Calculated properties

r²SCAN+U+rVV10 gives trigonal vanadium(II) bromide (No. 164) a maximum local moment m_max of 2.57 μB, a spontaneous magnetization of 0.00 T and an energy of the lowest non-ferromagnetic order relative to the ferromagnetic state of -19 meV per magnetic atom.
r²SCAN+rVV10 predicts that monoclinic Li₂MnS₃ (No. 12) has a maximum local moment m_max of 2.97 μB, a spontaneous magnetization of 0.00 T and an energy of the lowest non-ferromagnetic order relative to the ferromagnetic state of -2.7 meV per magnetic atom.